Simulation summary

rev-vdW-DF2 gives the strontium lead sulfide Sr$_{4}$PbS$_{5}$ [I4/m] an electron effective mass of 0.29 electron masses.
DFT-PBEsol predicts that the magnesium mercury zinc selenide Mg$_{2}$HgZn$_{5}$Se$_{8}$ [P3m1] (cell parameters taken from Mg$_{2}$HgZn$_{5}$S$_{8}$) has a theoretical band gap of 0.89 eV.
r2SCAN+rVV10 gives the hafnium zirconium titanium telluride HfZrTiTe$_{6}$ [P3m1] a volume of 29.5 Å³ per atom.
PBEsol+DMFT predicts that ScZrRuCu intermetallic [Imm2] has a largest lasting moment of a d shell in the paramagnet of 0.024 μB, a largest instantaneous moment of a d shell of 1.450 μB and a mass enhancement of the quasiparticles of 1.021.
DFT-r2SCAN gives K$_{4}$PtP$_{2}$S$_{8}$ [P$\bar{1}$] (remark: without LO-TO splitting) a highest zone-center phonon of 599 cm⁻¹.
DFT (LDA) gives RuCoAl$_{2}$ intermetallic [Cmmm] a density of states within about 0.2 eV of the Fermi level of 0.630 states/eV per atom.
PET-OMat-S (machine-learned potential) gives TaPt intermetallic [Pmma] a shear modulus (Hill average) of 90.49 GPa, a Young's modulus (Hill average) of 240.3 GPa, a Poisson's ratio (Hill average) of 0.328, a longitudinal speed of sound in a polycrystal of 4.323 km/s, a transverse speed of sound in a polycrystal of 2.187 km/s and an elastic Debye temperature of 286.7 K.
DFT-r2SCAN predicts that Pd2InF8 [C2/m] (+0.5% uniaxial strain along [010]) has a lowest optical phonon at the zone centre (negative if imaginary) of 68.35 cm⁻¹.
SevenNet-0 (machine-learned potential) gives MnRh$_{2}$Al$_{3}$ intermetallic [P4/mmm] (+1.5% isotropic strain within the (001) plane) a volume of 13.7 Å³ per atom.
optPBE-vdW predicts that BiSbAs$_{2}$ [R3m] (uniaxial strain ε = +1% along [1$\bar{1}$00]) has a density of states within about 0.2 eV of the Fermi level of 0.163 states/eV per atom, a mean Fermi velocity of 4.639 10⁵ m/s, an energy relative to the unstrained cell of 0.532 meV/atom and a uniaxial stress, positive in tension of 0.579 GPa.
CHGNet 0.3.0 (machine-learned potential) predicts that the vanadium copper nitride VCuN [P4/nmm] (external pressure of 12 GPa) has a volume of 9.8 Å³ per atom.
non-SCC DFTB (tight binding) gives SiO$_{2}$ [P2$_{1}$/c] (+1.5% isotropic strain within the (100) plane) an energy relative to the unstrained cell of 0.569 meV/atom and a mean in-plane stress, positive in tension of 0.616 GPa.